Computed values

PBE predicts that the (110) surface of ZrTiN2 in P4/mmm (4.5 Å film) has a γ_surf of 1.30 J m-2. PET-OMat-S (machine-learned potential) gives ordered Cd0.8Zn0.2Te(100) surface in Imm2 (thickness t = 6.9 Å) a γ_surf of 0.21 J m-2. LDA gives WTa(010) surface in Cmmm (thickness t = 13.8 Å) (remark: doubtful: it includes the strain energy of another functional's geometry) a γ_surf of 3.11 J m-2. r2SCAN predicts that MoHfN2(11-20) surface in P-6m2 (thickness t = 3.6 Å) (remark: doubtful: it includes the strain energy of another functional's geometry) has a γ_surf of 1.62 J m-2. PBE+D3 gives ordered Cd0.5Mg0.5S0.5Te0.5(11-20) surface in P3m1 (thickness t = 8.6 Å) (remark: doubtful: it includes the strain energy of another functional's geometry) a γ_surf of 0.43 J m-2. PET-MAD-S 1.6 (machine-learned potential) gives ordered Zr0.5Ti0.5Si(010) surface in Pmc21 (thickness t = 5.1 Å) a γ_surf of 2.36 J m-2. LDA gives Al3Ir(11-20) surface in P63/mmc (thickness t = 10.7 Å) a γ_surf of 1.58 J m-2. MACE-MPA-0 (machine-learned potential) predicts that t-hafnium dioxide(100) surface (thickness t = 5.4 Å) has a γ_surf of 1.63 J m-2. PET-OMat-S (machine-learned potential) gives CdPbSeTe(11-20) surface in R3m (thickness t = 6.5 Å) a γ_surf of 0.15 J m-2. PBE gives lithium aluminum disulfide(11-20) surface in P3m1 (thickness t = 9.4 Å) (remark: doubtful: it includes the strain energy of another functional's geometry) a γ_surf of 0.28 J m-2. PBE+D3(BJ) gives In4CuAg(100) surface in I422 (thickness t = 10.3 Å) (remark: doubtful: it includes the strain energy of another functional's geometry) a γ_surf of 0.89 J m-2. PBE gives nickel monoxide(110) surface in Fm-3m (thickness t = 7.4 Å) (remark: not the ground state; doubtful) a γ_surf of 0.72 J m-2. PET-OMat-S (machine-learned potential) gives NiCoSi4(100) surface in Pmmn (thickness t = 3.8 Å) a γ_surf of 1.45 J m-2. LDA predicts that the (100) surface of In2GaP3 in Imm2 (6.0 Å film) has a γ_surf of 0.88 J m-2. PBE predicts that the (100) surface of RuB2 in Pmmn (5.7 Å film) (remark: doubtful: it includes the strain energy of another functional's geometry) has a γ_surf of 2.55 J m-2. PBEsol gives the (10-10) surface of WMoN2 in P-3m1 (9.8 Å film) a γ_surf of 2.25 J m-2. rigid-ion Morse (force field) gives the (100) surface of ZrO2 in P42/nmc (5.4 Å film) (remark: doubtful) a γ_surf of 2.53 J m-2. Experimentally, ZrO2 (tetragonal, P42/nmc) has a mean surface energy of 0.9 J/m² (powder, nanostructure, surface enthalpy, nanocrystalline, area from XRD crystallite size, oxide melt solution calorimetry). CHGNet 0.3.0 (machine-learned potential) gives the (010) surface of Li2CuO2 in Immm (3.6 Å film) a γ_surf of 0.48 J m-2. PBEsol predicts that the (101) surface of L10 FePt in P4/mmm (8.7 Å film) has a γ_surf of 2.12 J m-2. rigid-ion Morse (force field) gives the (11-20) surface of h-MgO in P63/mmc (8.7 Å film) a γ_surf of 1.17 J m-2. Measurements on MgO (Fm-3m) find a mean surface energy of 1.04 J/m² (powder, smoke particles, heat of solution). PBE predicts that β-GaAlO3(100) surface in C2/m (thickness t = 17.7 Å) has a γ_surf of 0.64 J m-2. revPBE gives AlPtCo2(110) surface in Pmmm (thickness t = 8.5 Å) (remark: doubtful: it includes the strain energy of another functional's geometry) a γ_surf of 1.47 J m-2. revPBE predicts that VGaC2(11-20) surface in P63mc (thickness t = 8.2 Å) (remark: doubtful: it includes the strain energy of another functional's geometry) has a γ_surf of 1.64 J m-2. PBEsol predicts that La2BaCl8(100) surface in C2/m (thickness t = 4.2 Å) has a γ_surf of 0.27 J m-2. PET-OMAD-S (machine-learned potential) predicts that the (010) surface of NaCd in Pmmn (13.1 Å film) has a γ_surf of 0.31 J m-2. SCAN predicts that zinc-blende mercuric telluride(110) surface (thickness t = 7.1 Å) (remark: doubtful: it includes the strain energy of another functional's geometry) has a γ_surf of 0.17 J m-2. SevenNet-l3i5 (machine-learned potential) predicts that the (11-20) surface of PtNiAl3 in P3m1 (8.3 Å film) has a γ_surf of 1.39 J m-2. PET-OMat-S (machine-learned potential) gives the (11-20) surface of Ti3NbAl2C2 in P3m1 (7.7 Å film) a γ_surf of 2.36 J m-2. CHGNet 0.3.0 (machine-learned potential) predicts that CSi3(11-20) surface in P3m1 (thickness t = 6.7 Å) has a γ_surf of 0.73 J m-2. PBE gives the (11-20) surface of PtSeTe in P3m1 (9.8 Å film) (remark: doubtful: it includes the strain energy of another functional's geometry) a γ_surf of 0.89 J m-2. PET-OMat-S (machine-learned potential) predicts that ordered RuGe0.5Si0.5(110) surface in P4/mmm (thickness t = 8.3 Å) has a γ_surf of 1.35 J m-2. SevenNet-l3i5 (machine-learned potential) gives RbCsGeF6(110) surface in F-43m (thickness t = 12.7 Å) a γ_surf of 0.14 J m-2.